| compound | symmetry | case | method | remark | result |
|---|---|---|---|---|---|
| ScZr4N4 | I4/m | (001) surface, 6.8 Å film | r2SCAN | - | γ_surf 1.53 J/m^2 |
| La3LuNi4Sn2 | Amm2 | - | PET-OMat-S (machine-learned potential) | - | E_form -0.55 eV/atom |
| Sn₃Nb₂S₁₀ | C2/m, monoclinic | - | PET-MAD-S 1.6+D3(BJ) (machine-learned potential) | - | E_form -0.82 eV/atom |
| In4ClI3 | Cmmm | neutral Cl vacancy, 32-atom cell, from the pure elements | vdW-DF-cx | doubtful: the cell's symmetry or starting geometry may have kept it from a lower structure | formation enthalpy 3.28 eV |
| MnGeO₃ | C2/c, monoclinic | Bi-for-Ge substitution, 1/8 substitution | TM | not the ground state | M_tot per cell 39 Bohr magnetons; maximum local spin moment 4.507 Bohr magnetons |
| Y2ZnMnO6 | C2/m | neutral O interstitial, 40-atom cell, from the pure elements | HSE06 | doubtful: it includes the strain energy of another functional's geometry | formation enthalpy 3.64 eV |
| SnNiPdZr | F4̄3m, cubic | - | HSE06 | doubtful: it includes the strain energy of another functional's geometry | E_form -0.73 eV/atom |
| Mg3TiNi4 | P4/mmm | (110) surface, 6.3 Å film | r2SCAN | - | mean nearest-neighbor separation 2.506 Å; film thickness (nucleus to nucleus) 4.466 Å; min. internuclear distance 2.353 Å |
| Co₂BaGe₂(1 0 0) surface | I4/mmm, tetragonal | t_film = 4.0 Å | r2SCAN | - | density of states N(E) averaged over approximately E_F ± 0.2 eV 0.566 states/eV per atom; maximum local spin moment 1.185 Bohr magnetons |
| fcc Cu | - | As at a substitutional site, 1/27 substitution | HSE06 | doubtful: it includes the strain energy of another functional's geometry | ΔE_sub -0.03 eV |
| Ag2S | P212121 | (100) surface, 8.8 Å film | PBEsol | - | γ_surf 0.22 J/m^2 |
| Ga₃AlRh₈Fe₂Ag₂ | I4/mmm, tetragonal | - | r2SCAN | - | total magnetic moment per atom 0.61 μB per atom |
| Y6C2NTe3 | C2/m | (010) surface, 5.6 Å film | r2SCAN | - | vacuum work function 3.24 eV |
| Ti₄HfC₂N₃ | I4mm, tetragonal | - | r2SCAN | - | density of states N(E) averaged over approximately E_F ± 0.2 eV 0.335 states/eV per atom |
| CsCdZn3As3 | Pmm2 | neutral Zn vacancy (site 3 of 3), 32-atom cell | r2SCAN | - | mean radial shift ⟨Δr⟩ of the defect's first neighbours (negative if inward) -0.007 Å; largest displacement of a host atom 0.165 Å |
| GaCsBr₄(1 0 0) surface | Pnma, orthorhombic | t_film = 12.2 Å | r2SCAN+D4 | - | ionization potential (IP) 7.14 eV |
| Zn₃SSe₂ | Cm, monoclinic | Te-for-Se substitution (site 1 of 4), 1/12 substitution | HSE06 | - | ΔE_sub 0.79 eV |
| AlB2 | P6/mmm | (10-11) surface, 6.1 Å film | optB88-vdW | - | density of states N(E) averaged over approximately E_F ± 0.2 eV 0.279 states/eV per atom |
| CuPd₂Pt(0 1 0) surface | Cmcm, orthorhombic | t_film = 7.7 Å | HSE12s | - | vacuum work function 5.17 eV |
| MgBrAt | C2/m | sheet, 1 layer | r2SCAN+D3(BJ) | - | E_form -1.49 eV/atom |
| TiPt2Al | - | (110) film, about 8 Å thick, with In for the outermost Al | HSE12s | - | calculated E_g 0.00 eV |
| Al₃In₂N₅ | C2, monoclinic | - | HSE06 | - | lattice parameter along the a axis 10.20 Å; b 4.618 Å; cell parameter along the c axis 7.232 Å; crystallographic density D_x 5.198 g cm⁻³; mean nearest-neighbor separation 1.942 Å; β (conventional cell) 134.4 degrees |
| MoN | P3m1, trigonal | Sn-for-Mo substitution, 1/18 substitution | r2SCAN+SOC | - | ΔE_sub 3.46 eV |
| SnGaAuZr | Pmmm, orthorhombic | neutral vacant Au site, 32-atom simulation cell, with respect to the elemental phases | HSE06 | doubtful: it includes the strain energy of another functional's geometry | formation enthalpy 1.07 eV |
| Cd₅S₃Se₂(1 0 0) surface | Imm2, orthorhombic | t_film = 8.4 Å | HISS | - | calculated E_g 2.86 eV |
| MoW₂ZrSe₅S₃ | Pm, monoclinic | - | LDA | - | density of states N(E) averaged over approximately E_F ± 0.4 eV 0.324 states/eV per atom |
| In₃P₂As | P6₃mc, hexagonal | neutral As antisite on the In site (next to 3 As and 1 P), 36-atom simulation cell, with respect to the elemental phases | PET-OMat-S (machine-learned potential) | - | formation enthalpy 1.44 eV |
| ZnTi₃N | R3̄m, rhombohedral | - | r2SCAN+D3(BJ) | - | density of states N(E) averaged over approximately E_F ± 0.4 eV 0.656 states/eV per atom |
| PtGa₂In₆O₈ | Fm3̄m, cubic | Tl-for-In substitution, 1/12 substitution | HISS | - | calculated largest E_g near the Fermi energy 1.882 eV; calculated HOMO-LUMO energy gap ΔE_HL 1.882 eV |
| SrCO₃(0 1 0) surface | P2₁/m, monoclinic | t_film = 10.1 Å | HSE06 | - | γ_surf 0.69 J/m^2 |
| ZnLiCl₃ | Cmc2₁, orthorhombic | - | vdW-DF3-opt2 | - | directionally averaged hole effective mass (harmonic mean) 1.294 mₑ |
| W₂Ti₂C₃ | R3m, rhombohedral | Hf-for-Ti substitution (3-fold site), 1/8 substitution | PBEsol | - | ΔE_sub 0.20 eV |